crystal, symmetry, case, theory, remark, result
rhombohedral TiTaCN, R3m, "neutral Ta monovacancy (VTa), 28-atom cell", RPBE, -, DOS within ~0.4 eV of EF 0.278 states/eV per atom
trigonal Ta3WC2, P3m1, -, SCAN, -, DOS within ~0.4 eV of EF 0.305 states/eV per atom
rhombohedral LiPtF6, R-3, "substitutional Ge impurity at the Pt site (GePt), 1 in 4", PBEsol, doubtful, DOS within ~0.4 eV of EF 0.590 states/eV per atom
hexagonal AgAl4, P-6m2, "substitutional Pb impurity at the Ag site (PbAg), 25% Pb", revPBE, -, DOS within ~0.4 eV of EF 0.385 states/eV per atom
hexagonal hafnium mononitride, P63/mmc, "neutral interstitial H (H_{i}), 36-atom cell", PBEsol, "doubtful: the average over energy may be far from the value at the Fermi level itself, and can even change the other way", DOS within ~0.4 eV of EF 0.221 states/eV per atom
orthorhombic SrTiSi2, Pmc21, "neutral Si monovacancy (VSi) (4-fold site), 32-atom cell", PBEsol, -, DOS within ~0.4 eV of EF 0.843 states/eV per atom
hexagonal Nb2VN3, P-6m2, "substitutional Ta impurity at the Nb site (Ta_{Nb}) (site 1 of 2), 25% Ta", LDA, -, DOS within ~0.4 eV of EF 0.203 states/eV per atom
hexagonal TaNbC2, P-6m2, -, PBEsol, "doubtful: the k-mesh, or the interpolation on it, may be too coarse", DOS within ~0.4 eV of EF 0.389 states/eV per atom
Nb2WVO8, Cmm2, "neutral Nb vacancy (site 2 of 2), 24-atom cell", PBEsol, not the ground state, DOS within ~0.4 eV of EF 0.254 states/eV per atom; spin polarisation near the Fermi level 56.25 %; net magnetic moment of the simulation cell (spin only) 2.956 Bohr magnetons; largest atomic spin magnetic moment 1.069 Bohr magnetons
hexagonal scandium monotelluride, P63/mmc, -, r2SCAN, -, DOS within ~0.4 eV of EF 0.618 states/eV per atom
orthorhombic ZrTiN2, Cmmm, "neutral Zr monovacancy (VZr) (site 1 of 2), 32-atom cell", r2SCAN, -, DOS within ~0.4 eV of EF 0.361 states/eV per atom
monoclinic IrPtSi2, P21/m, -, PBEsol, -, DOS within ~0.4 eV of EF 0.164 states/eV per atom
NbMoSe4, P-3m1, -, optB88-vdW, doubtful, DOS within ~0.4 eV of EF 0.389 states/eV per atom
monoclinic AlCu, P21/m, -, PBEsol, -, DOS within ~0.4 eV of EF 0.226 states/eV per atom
tetragonal Hf2Ge, I4/mcm, "neutral Ge interstitial (Ge_{i}), 24-atom cell", PBEsol, -, DOS within ~0.4 eV of EF 0.473 states/eV per atom
monoclinic SrHfZn4Sb4, P2/m, "substitutional In impurity at the Zn site (InZn) (7-fold site), 12.5% In", PBEsol, -, DOS within ~0.4 eV of EF 0.375 states/eV per atom
cubic Mo6RuNi, Pm-3, "substitutional Pt impurity at the Ni site (PtNi), 1 in 4", PBEsol, -, DOS within ~0.4 eV of EF 1.093 states/eV per atom
rhombohedral AuInTe2, R3m, "substitutional Si impurity at the In site (SiIn), 25% Si", PBEsol, -, DOS within ~0.4 eV of EF 0.283 states/eV per atom
rhombohedral Ti3VC2N2, R3m, "substitutional S impurity at the C site (S_{C}) (next to 3 Ti and 3 V), 12.5% S", LAK, -, DOS within ~0.4 eV of EF 0.368 states/eV per atom
tetragonal Sc2Ni2Sn, P4/mbm, "neutral Sn monovacancy (VSn), 30-atom cell", PBEsol, -, DOS within ~0.4 eV of EF 0.687 states/eV per atom
tetragonal lithium nickelate, I41/amd, "substitutional Mg impurity at the Li site (MgLi), 1 in 8", r2SCAN, -, DOS within ~0.4 eV of EF 0.292 states/eV per atom
D019 Ti3Sn, -, -, PBEsol, -, DOS within ~0.4 eV of EF 1.174 states/eV per atom
fcc ruthenium metal, -, "neutral Ru interstitial (Ru_{i}), 36-atom cell", PBEsol, -, DOS within ~0.4 eV of EF 0.969 states/eV per atom
β-divanadium hydride, C2/m, "substitutional Cr impurity at the vanadium site (Cr_{V}), 1 in 24", PBE, -, DOS within ~0.4 eV of EF 0.669 states/eV per atom